Relaxed structures from a DFT study of the Al vacancy at the Al core of the 30° Shockley partial in AlAs (F-43m)

They can include metastable forms and reference structures, such as a clean host or a free molecule. Learned potentials proposed many of the starting structures, and made any amorphous part.

The defect in the perfect supercell (Al287As288, charge +1), relaxed in r2SCAN:
575
Lattice="20.8685 -19.675 0 20.8685 19.675 0 0 0 16.0646" pbc="T T T"
As 20.855 -17.236 0.001
Al 23.177 -16.405 0
As 16.228 -13.946 0
As 23.185 -13.942 -0.001
Al 18.547 -13.121 0
Al 25.505 -13.118 -0.001
As 11.59 -10.662 0.002
As 18.548 -10.661 -0.001
Al 13.909 -9.84 0.001
As 13.907 -7.38 0.001
Al 9.268 -6.559 0.003
Al 16.226 -6.559 -0.001
As 37.021 -4.22 0.011
As 9.267 -4.099 0.002
As 16.224 -4.098 -0.001
Al 4.63 -3.277 0.004
Al 11.586 -3.278 0.001
As 39.385 -0.87 0.003
As 4.634 -0.816 0.002
As 11.587 -0.816 0.001
As 18.541 -0.815 0
Al 6.955 0.01 0.001
Al 13.905 0.004 0.001
Al 20.86 0.001 -0.002
Al 34.777 -0.015 0
As 6.964 2.476 0.001
As 13.906 2.468 0.003
As 20.862 2.46 0.005
Al 9.285 3.307 0.001
Al 16.223 3.29 0.005
Al 23.181 3.279 0.001
Al 37.095 3.269 0
As 23.183 5.738 0.009
As 30.141 5.731 0.001
As 9.305 5.782 0.001
As 16.225 5.757 0.013
Al 11.63 6.622 0.005
Al 18.55 6.562 0.016
Al 25.502 6.557 0.004
Al 32.459 6.553 0.001
As 18.541 9.02 0.024
As 25.501 9.016 0.009
As 11.675 9.126 0.01
Al 20.863 9.831 0.017
Al 27.821 9.835 0.004
As 20.847 12.291 0.015
As 27.816 12.295 0.005
Al 23.173 13.116 0.008
As 23.176 15.575 0.006
Al 18.498 16.333 0.007
Al 20.843 19.65 0.002
Al 13.98 10.084 0.152
Al 16.015 12.964 0.158
As 31.443 -7.38 1.932
Al 33.869 -6.733 1.869
As 33.666 -4.233 1.933
Al 19.704 -16.402 2.008
As 19.707 -13.942 2.007
As 26.669 -13.933 2.006
Al 15.069 -13.122 2.008
Al 22.026 -13.119 2.006
As 15.069 -10.662 2.008
As 22.03 -10.658 2.004
As 28.996 -10.651 2.003
Al 17.387 -9.839 2.007
Al 24.349 -9.837 2.002
As 10.427 -7.38 2.011
As 17.387 -7.379 2.006
As 24.362 -7.378 1.994
Al 12.746 -6.559 2.009
Al 19.705 -6.558 2.003
Al 26.683 -6.558 1.987
As 5.788 -4.099 2.011
As 12.745 -4.099 2.008
As 19.701 -4.097 2.005
As 26.662 -4.1 1.991
Al 8.108 -3.278 2.01
Al 15.063 -3.278 2.007
Al 22.019 -3.278 2.001
Al 28.975 -3.278 1.99
Al 35.932 -3.295 2.005
As 1.148 -0.825 2.009
As 8.109 -0.817 2.009
As 15.063 -0.816 2.008
As 22.019 -0.819 2.006
As 28.98 -0.823 1.992
As 35.935 -0.839 2.004
Al 3.47 -0.001 2.008
Al 10.428 0.005 2.008
Al 17.381 0.005 2.008
Al 24.337 0.002 2.002
Al 31.304 -0.024 1.989
Al 38.253 -0.013 2.01
As 31.304 2.438 1.997
As 38.254 2.447 2.007
As 3.474 2.458 2.007
As 10.43 2.468 2.008
As 17.381 2.468 2.013
As 24.34 2.46 2.009
Al 5.794 3.281 2.007
Al 12.746 3.288 2.009
Al 19.703 3.279 2.014
Al 26.658 3.28 2.005
Al 33.618 3.27 2.005
As 19.705 5.739 2.022
As 26.66 5.738 2.012
As 33.619 5.729 2.007
As 12.751 5.756 2.013
Al 8.12 6.563 2.008
Al 15.067 6.562 2.02
Al 22.024 6.557 2.018
Al 28.981 6.555 2.008
As 22.023 9.016 2.024
As 28.98 9.014 2.012
Al 10.442 9.845 2.004
Al 24.343 9.837 2.017
Al 31.299 9.835 2.01
As 24.333 12.296 2.016
Al 19.702 13.114 2.022
Al 26.655 13.116 2.013
As 19.689 15.567 2.015
Al 22.015 16.392 2.011
As 15.091 9.031 2.063
Al 17.415 9.816 2.061
As 17.383 12.268 2.066
Al 30.21 -6.562 3.95
As 20.866 -17.217 4.016
Al 23.185 -16.396 4.016
As 16.229 -13.943 4.015
As 23.188 -13.936 4.014
Al 18.548 -13.119 4.015
Al 25.507 -13.115 4.013
As 11.59 -10.662 4.018
As 18.549 -10.659 4.014
As 25.512 -10.655 4.009
Al 13.909 -9.84 4.016
Al 20.867 -9.837 4.012
Al 27.83 -9.835 4.007
As 13.906 -7.38 4.017
As 20.87 -7.377 4.009
As 27.874 -7.377 3.977
Al 9.266 -6.56 4.019
Al 16.225 -6.558 4.015
Al 23.19 -6.558 4.001
As 9.266 -4.1 4.018
As 16.223 -4.098 4.015
As 23.181 -4.099 4.006
As 30.153 -4.11 3.979
As 37.097 -4.112 4.017
Al 4.628 -3.281 4.019
Al 11.585 -3.279 4.016
Al 18.54 -3.276 4.013
Al 25.497 -3.278 3.999
Al 32.484 -3.345 3.951
As 32.474 -0.872 3.979
As 4.629 -0.821 4.017
As 11.585 -0.817 4.016
As 18.539 -0.814 4.017
As 25.499 -0.82 4.006
As 39.414 -0.825 4.019
Al 6.949 -0.001 4.017
Al 13.903 0.003 4.016
Al 20.859 0.001 4.015
Al 27.817 0.001 4
Al 34.778 -0.012 4.009
As 34.778 2.447 4.011
As 6.95 2.459 4.016
As 13.904 2.466 4.017
As 20.86 2.461 4.022
As 27.82 2.458 4.01
Al 9.269 3.279 4.018
Al 16.223 3.284 4.023
Al 23.179 3.28 4.018
Al 30.141 3.27 4.005
Al 37.097 3.272 4.014
As 9.273 5.739 4.017
As 16.226 5.747 4.032
As 23.181 5.739 4.027
As 30.141 5.73 4.014
Al 18.551 6.547 4.038
Al 11.589 6.56 4.024
Al 25.5 6.559 4.021
Al 32.459 6.554 4.015
As 11.6 9.019 4.016
As 25.5 9.018 4.026
Al 20.875 9.833 4.039
Al 27.82 9.835 4.021
As 13.948 12.267 4.031
As 20.855 12.292 4.035
As 27.814 12.295 4.022
Al 23.177 13.115 4.026
As 23.174 15.574 4.019
Al 18.543 16.393 4.026
Al 20.864 19.674 4.019
As 18.563 9.003 4.061
Al 13.927 9.816 4.072
Al 16.251 13.103 4.073
Al 19.708 -16.396 6.024
As 19.708 -13.937 6.023
As 26.662 -13.937 6.023
Al 15.07 -13.12 6.023
Al 22.027 -13.116 6.022
As 15.07 -10.66 6.024
As 22.029 -10.656 6.02
As 28.983 -10.659 6.018
Al 17.389 -9.838 6.023
Al 24.347 -9.837 6.015
As 10.425 -7.38 6.028
As 17.388 -7.378 6.022
As 24.359 -7.377 6.003
As 31.308 -7.385 5.988
Al 12.746 -6.56 6.026
Al 19.707 -6.557 6.018
Al 26.68 -6.558 5.984
Al 33.615 -6.558 6.005
As 5.786 -4.101 6.028
As 12.744 -4.099 6.025
As 19.7 -4.096 6.021
As 26.665 -4.101 6
As 33.626 -4.107 5.989
Al 8.106 -3.282 6.026
Al 15.063 -3.278 6.024
Al 22.018 -3.278 6.015
Al 28.981 -3.281 5.987
Al 35.943 -3.28 6.018
As 1.154 -0.821 6.027
As 8.107 -0.822 6.025
As 15.062 -0.816 6.025
As 22.019 -0.819 6.021
As 28.982 -0.825 6.001
As 35.939 -0.824 6.019
Al 3.473 -0.001 6.026
Al 10.426 -0.002 6.025
Al 17.38 0.005 6.027
Al 24.337 0.002 6.015
Al 31.305 -0.02 5.986
Al 38.257 0 6.024
As 31.304 2.442 6.006
As 3.473 2.458 6.025
As 10.427 2.458 6.026
As 17.38 2.467 6.035
As 24.34 2.46 6.025
As 38.257 2.458 6.024
Al 5.792 3.277 6.024
Al 12.745 3.276 6.028
Al 19.702 3.276 6.034
Al 26.658 3.281 6.018
Al 33.619 3.274 6.018
As 12.748 5.737 6.03
As 19.705 5.735 6.047
As 26.66 5.739 6.027
As 33.62 5.733 6.022
Al 15.068 6.548 6.049
Al 8.11 6.555 6.023
Al 22.024 6.557 6.038
Al 28.981 6.554 6.023
As 22.026 9.017 6.048
As 28.979 9.014 6.029
Al 10.431 9.83 6.016
Al 24.344 9.837 6.038
Al 31.299 9.834 6.027
As 24.332 12.296 6.038
Al 26.654 13.114 6.032
As 19.705 15.574 6.032
Al 22.024 16.396 6.03
As 15.079 9.004 6.075
Al 17.395 9.83 6.06
As 17.401 12.288 6.076
Al 19.714 13.116 6.051
As 20.865 -17.216 8.033
Al 23.184 -16.397 8.033
As 16.23 -13.938 8.032
As 23.184 -13.937 8.031
Al 18.549 -13.117 8.032
Al 25.501 -13.119 8.03
As 11.591 -10.662 8.034
As 18.55 -10.657 8.031
As 25.502 -10.659 8.026
Al 13.91 -9.84 8.033
Al 20.869 -9.837 8.029
Al 27.817 -9.84 8.02
As 13.908 -7.379 8.033
As 20.871 -7.377 8.024
As 27.814 -7.38 8.005
Al 9.264 -6.561 8.037
Al 16.227 -6.558 8.031
Al 23.191 -6.559 8.014
Al 30.121 -6.552 7.975
As 9.265 -4.101 8.035
As 16.223 -4.097 8.032
As 23.181 -4.1 8.02
As 30.133 -4.096 7.998
As 37.096 -4.099 8.031
Al 4.63 -3.281 8.037
Al 11.584 -3.281 8.034
Al 18.541 -3.274 8.031
Al 25.496 -3.279 8.008
Al 32.445 -3.266 7.976
As 4.63 -0.822 8.035
As 11.584 -0.82 8.034
As 18.539 -0.812 8.037
As 25.501 -0.821 8.019
As 32.457 -0.815 8.007
As 39.414 -0.82 8.033
Al -0.003 0.001 8.034
Al 6.949 -0.003 8.034
Al 13.903 0 8.035
Al 20.86 0 8.032
Al 27.817 0.003 8.009
Al 34.778 0.002 8.022
As 6.949 2.458 8.033
As 13.904 2.461 8.037
As 20.861 2.46 8.042
As 27.821 2.459 8.023
As 34.779 2.458 8.028
Al 9.267 3.276 8.033
Al 16.222 3.283 8.048
Al 23.18 3.279 8.035
Al 30.143 3.27 8.017
Al 37.098 3.279 8.031
As 9.269 5.737 8.032
As 23.181 5.739 8.045
As 30.143 5.73 8.029
Al 11.586 6.553 8.035
Al 25.501 6.558 8.038
Al 32.461 6.553 8.032
As 11.588 9.015 8.03
As 25.5 9.017 8.046
Al 27.821 9.834 8.039
As 13.909 12.295 8.021
As 27.811 12.294 8.042
As 23.178 15.574 8.04
Al 18.548 16.398 8.037
As 16.222 5.745 8.063
Al 18.544 6.556 8.055
As 18.545 9.016 8.068
Al 13.901 9.836 8.061
Al 20.865 9.836 8.056
As 20.855 12.295 8.066
Al 16.225 13.121 8.062
Al 23.177 13.115 8.052
Al 19.707 -16.396 10.041
As 19.708 -13.937 10.041
As 26.66 -13.938 10.039
Al 15.071 -13.12 10.041
Al 22.027 -13.117 10.04
As 15.07 -10.66 10.041
As 22.028 -10.658 10.039
As 28.976 -10.659 10.032
Al 17.389 -9.838 10.04
Al 24.346 -9.839 10.036
Al 31.288 -9.842 10.024
As 10.428 -7.381 10.043
As 17.39 -7.378 10.038
As 24.342 -7.379 10.029
As 31.274 -7.38 9.982
Al 12.748 -6.559 10.042
Al 19.709 -6.558 10.035
Al 26.654 -6.555 10.014
Al 33.559 -6.519 9.966
As 5.785 -4.102 10.047
As 12.745 -4.098 10.042
As 19.703 -4.098 10.037
As 26.649 -4.098 10.018
As 33.61 -4.077 9.983
Al 8.106 -3.281 10.044
Al 15.064 -3.277 10.041
Al 22.022 -3.28 10.032
Al 28.954 -3.263 9.993
Al 35.935 -3.27 10.026
As 1.151 -0.822 10.044
As 8.107 -0.821 10.043
As 15.063 -0.815 10.044
As 22.023 -0.821 10.037
As 28.974 -0.811 10.02
As 35.936 -0.818 10.033
Al 3.471 -0.002 10.043
Al 10.426 -0.001 10.043
Al 17.38 0.01 10.048
Al 24.34 -0.001 10.031
Al 31.293 0.003 10.016
Al 38.257 0.002 10.039
As 3.472 2.458 10.042
As 10.427 2.461 10.043
As 24.343 2.458 10.04
As 31.3 2.458 10.032
As 38.256 2.458 10.04
Al 5.791 3.277 10.041
Al 12.745 3.28 10.044
Al 26.661 3.278 10.035
Al 33.62 3.274 10.038
As 12.746 5.743 10.045
As 26.663 5.736 10.043
As 33.621 5.733 10.041
Al 8.108 6.554 10.037
Al 28.983 6.551 10.04
As 28.982 9.012 10.045
Al 31.3 9.834 10.043
As 19.698 15.574 10.047
Al 22.02 16.395 10.047
As 17.377 2.475 10.061
Al 19.701 3.281 10.051
As 19.7 5.741 10.063
Al 15.059 6.574 10.069
Al 22.021 6.559 10.055
As 15.055 9.046 10.088
As 22.019 9.019 10.064
Al 17.383 9.838 10.072
Al 24.34 9.837 10.055
As 17.354 12.297 10.089
As 24.324 12.296 10.065
Al 19.686 13.117 10.072
Al 26.649 13.114 10.053
Al 30.108 -6.518 11.95
As 23.187 -13.937 12.049
Al 18.547 -13.12 12.05
Al 25.506 -13.116 12.049
As 18.548 -10.66 12.048
As 25.511 -10.656 12.047
Al 13.91 -9.84 12.049
Al 20.867 -9.839 12.047
Al 27.828 -9.836 12.041
As 13.909 -7.38 12.049
As 20.868 -7.379 12.045
As 27.815 -7.376 12.029
Al 16.228 -6.559 12.047
Al 23.186 -6.559 12.041
As 16.225 -4.098 12.048
As 23.18 -4.1 12.041
As 30.105 -4.076 12.006
As 37.087 -4.096 12.04
Al 18.543 -3.277 12.046
Al 25.495 -3.277 12.033
Al 32.408 -3.266 11.951
As 25.499 -0.82 12.04
As 32.454 -0.818 12.031
As 39.409 -0.823 12.05
Al 20.862 0 12.047
Al 27.815 0.002 12.034
Al 34.777 -0.011 12.043
As 34.778 2.447 12.049
As 6.95 2.46 12.05
As 27.82 2.459 12.044
Al 9.268 3.281 12.05
Al 23.183 3.278 12.05
Al 30.14 3.273 12.044
As 9.269 5.743 12.048
As 30.142 5.732 12.049
Al 11.585 6.557 12.049
Al 32.46 6.554 12.049
As 11.582 9.022 12.039
As 13.84 12.343 12
As 20.864 -17.218 12.05
Al 23.184 -16.397 12.05
As 16.229 -13.944 12.05
As 11.591 -10.661 12.051
Al 9.268 -6.56 12.052
As 9.267 -4.099 12.052
Al 4.625 -3.283 12.055
Al 11.586 -3.277 12.05
As 4.627 -0.822 12.053
As 11.587 -0.815 12.051
As 18.542 -0.816 12.05
Al 6.947 -0.001 12.051
Al 13.905 0.007 12.052
Al 41.73 -0.002 12.051
As 13.904 2.472 12.056
As 20.863 2.459 12.055
Al 16.216 3.308 12.069
Al 37.096 3.272 12.05
As 23.184 5.737 12.058
As 16.208 5.783 12.092
Al 18.541 6.564 12.07
Al 25.503 6.556 12.053
As 18.536 9.024 12.08
As 25.502 9.015 12.058
Al 20.857 9.839 12.072
Al 27.822 9.833 12.053
Al 13.884 9.851 12.099
As 20.814 12.297 12.095
As 27.817 12.294 12.055
Al 16.205 13.133 12.1
Al 23.152 13.114 12.073
As 23.169 15.572 12.059
Al 18.544 16.397 12.051
As 31.289 -7.332 13.963
Al 26.669 -6.554 14.045
As 26.656 -4.098 14.043
As 33.569 -4.108 13.964
Al 28.965 -3.271 14.036
As 28.975 -0.819 14.044
Al 24.338 0.001 14.05
Al 31.295 -0.012 14.047
Al 19.7 -16.407 14.059
As 19.705 -13.946 14.057
As 26.675 -13.925 14.057
Al 15.069 -13.121 14.057
Al 22.024 -13.121 14.057
As 15.069 -10.662 14.058
As 22.028 -10.66 14.055
As 29.01 -10.628 14.055
Al 17.388 -9.84 14.056
Al 24.346 -9.839 14.053
As 10.428 -7.38 14.059
As 17.387 -7.379 14.055
As 24.352 -7.379 14.05
Al 12.748 -6.559 14.057
Al 19.706 -6.558 14.053
As 33.66 -6.591 14.133
As 5.788 -4.1 14.061
As 12.746 -4.098 14.057
As 19.702 -4.098 14.054
Al 8.108 -3.278 14.059
Al 15.065 -3.277 14.056
Al 22.02 -3.279 14.05
Al 35.936 -3.325 14.056
As 35.918 -0.861 14.057
As 1.146 -0.827 14.06
As 8.11 -0.816 14.059
As 15.064 -0.816 14.058
As 22.021 -0.82 14.054
Al 3.469 -0.001 14.06
Al 10.428 0.007 14.059
Al 17.382 0.006 14.058
Al 38.243 -0.025 14.06
As 31.301 2.446 14.053
As 38.248 2.438 14.059
As 3.476 2.46 14.058
As 10.432 2.472 14.059
As 17.383 2.469 14.064
As 24.341 2.459 14.057
Al 5.797 3.286 14.059
Al 12.749 3.294 14.064
Al 19.704 3.28 14.063
Al 26.66 3.279 14.054
Al 33.618 3.272 14.055
As 19.704 5.74 14.071
As 26.662 5.737 14.06
As 33.619 5.73 14.057
As 12.749 5.765 14.063
Al 8.127 6.575 14.058
Al 15.046 6.626 14.105
Al 22.025 6.557 14.066
Al 28.982 6.554 14.058
As 22.022 9.016 14.073
As 28.981 9.013 14.061
Al 17.376 9.845 14.083
Al 24.342 9.835 14.066
Al 31.3 9.835 14.059
Al 10.471 9.851 14.055
As 24.332 12.295 14.067
Al 19.632 13.112 14.109
Al 26.655 13.115 14.062
As 19.68 15.565 14.066
Al 22.01 16.389 14.066
As 15.028 9.132 14.153
As 17.262 12.296 14.157
As 27.862 -7.377 16.041
As 30.134 -4.098 16.041
As 32.469 -0.863 16.042
As 25.513 -10.656 16.059
Al 20.866 -9.839 16.062
Al 27.831 -9.836 16.063
As 20.869 -7.379 16.061
Al 23.188 -6.558 16.057
Al 30.183 -6.545 16.055
As 23.18 -4.099 16.057
Al 18.541 -3.276 16.062
Al 25.495 -3.277 16.053
Al 32.457 -3.328 16.056
As 25.498 -0.819 16.057
Al 27.814 0.002 16.055
As 34.776 2.443 16.062
As 27.819 2.458 16.061
Al 30.14 3.271 16.06
